DFT results

[r2SCAN+rVV10] amorphous Si31.1B10.4O20.5N38.1 (remark: a learned potential made the glass): harmonic cV at 100 K = 0.199 J/(g K), harmonic cV at 150 K = 0.353 J/(g K), harmonic cV at 200 K = 0.495 J/(g K), harmonic cV at 250 K = 0.621 J/(g K), harmonic cV at room temperature = 0.730 J/(g K), harmonic cV at 400 K = 0.898 J/(g K)
[r2SCAN+rVV10] amorphous Ge46Te54 (remark: a learned potential made the glass): harmonic cV at 500 K = 0.241 J/(g K), harmonic cV at 600 K = 0.242 J/(g K)
[r2SCAN] amorphous Fe66Si20B14 (remark: a learned potential made the glass): harmonic cV at 500 K = 0.534 J/(g K), harmonic cV at 600 K = 0.543 J/(g K)
[r2SCAN] iron-cobalt-boron glass (81 at.% Fe, 8 at.% Co and 11 at.% B) (remark: a learned potential made the glass): harmonic cV at 500 K = 0.468 J/(g K), harmonic cV at 600 K = 0.475 J/(g K)
[r2SCAN+rVV10] amorphous Si23.8B10.4Ca4.2O49.9N11.7 (remark: a learned potential made the glass): harmonic cV at 500 K = 1.00 J/(g K), harmonic cV at 600 K = 1.07 J/(g K)
[r2SCAN+rVV10] amorphous As30S70 (remark: a learned potential made the glass): harmonic cV at 100 K = 0.304 J/(g K), harmonic cV at 150 K = 0.389 J/(g K), harmonic cV at 200 K = 0.443 J/(g K), harmonic cV at 250 K = 0.475 J/(g K), harmonic cV at room temperature = 0.496 J/(g K), harmonic cV at 400 K = 0.520 J/(g K)
[r2SCAN+rVV10] amorphous Ge10Se80Te10 (remark: a learned potential made the glass): harmonic cV at 100 K = 0.217 J/(g K), harmonic cV at 150 K = 0.253 J/(g K), harmonic cV at 200 K = 0.271 J/(g K), harmonic cV at 250 K = 0.280 J/(g K), harmonic cV at room temperature = 0.286 J/(g K), harmonic cV at 400 K = 0.292 J/(g K)
[r2SCAN] iron-vanadium-phosphorus-carbon glass (63.8 at.% Fe, 11.2 at.% V, 15 at.% P and 10 at.% C) (remark: a learned potential made the glass): harmonic cV at 100 K = 0.248 J/(g K), harmonic cV at 150 K = 0.347 J/(g K), harmonic cV at 200 K = 0.405 J/(g K), harmonic cV at 250 K = 0.440 J/(g K), harmonic cV at room temperature = 0.463 J/(g K), harmonic cV at 400 K = 0.488 J/(g K)
[r2SCAN] molybdenum-zirconium-cobalt glass (52 at.% Mo, 36 at.% Zr and 12 at.% Co) (remark: a learned potential made the glass): harmonic cV at 100 K = 0.187 J/(g K), harmonic cV at 150 K = 0.229 J/(g K), harmonic cV at 200 K = 0.249 J/(g K), harmonic cV at 250 K = 0.259 J/(g K), harmonic cV at room temperature = 0.264 J/(g K), harmonic cV at 400 K = 0.270 J/(g K)
[r2SCAN+rVV10] amorphous La2Hf2O7 (remark: a learned potential made the glass): harmonic cV at 100 K = 0.140 J/(g K), harmonic cV at 150 K = 0.200 J/(g K), harmonic cV at 200 K = 0.244 J/(g K), harmonic cV at 250 K = 0.275 J/(g K), harmonic cV at room temperature = 0.296 J/(g K), harmonic cV at 400 K = 0.323 J/(g K)
[r2SCAN+rVV10] amorphous Si21.4Mg12.2Y4.6O61.8 (remark: a learned potential made the glass): harmonic cV at 500 K = 0.898 J/(g K), harmonic cV at 600 K = 0.947 J/(g K)
[r2SCAN+rVV10] amorphous Hf77Si15Zr8 oxynitride with 42% N (remark: a learned potential made the glass): harmonic cV at 500 K = 0.333 J/(g K), harmonic cV at 600 K = 0.346 J/(g K)
[r2SCAN+rVV10] amorphous Si28.8Al10.7O34.5N26 (remark: a learned potential made the glass): harmonic cV at 500 K = 0.974 J/(g K), harmonic cV at 600 K = 1.04 J/(g K)
[r2SCAN+rVV10] amorphous Hf30Zr3.3O66.7 (remark: a learned potential made the glass): harmonic cV at 100 K = 0.118 J/(g K), harmonic cV at 150 K = 0.176 J/(g K), harmonic cV at 200 K = 0.222 J/(g K), harmonic cV at 250 K = 0.256 J/(g K), harmonic cV at room temperature = 0.281 J/(g K), harmonic cV at 400 K = 0.313 J/(g K)
[r2SCAN+rVV10] amorphous SiBN:H (20 at.% Si, 29 at.% B, 21 at.% N and 30 at.% H, mass density 1.978 g cm⁻³) (remark: a learned potential made the glass): harmonic cV at 100 K = 0.262 J/(g K), harmonic cV at 150 K = 0.451 J/(g K), harmonic cV at 200 K = 0.637 J/(g K), harmonic cV at 250 K = 0.809 J/(g K), harmonic cV at room temperature = 0.962 J/(g K), harmonic cV at 400 K = 1.21 J/(g K)
[r2SCAN+rVV10] amorphous Hf13.5Y9.4Ta9.1La1.7O66.3 (remark: a learned potential made the glass): harmonic cV at 100 K = 0.134 J/(g K), harmonic cV at 150 K = 0.197 J/(g K), harmonic cV at 200 K = 0.246 J/(g K), harmonic cV at 250 K = 0.282 J/(g K), harmonic cV at room temperature = 0.309 J/(g K), harmonic cV at 400 K = 0.342 J/(g K)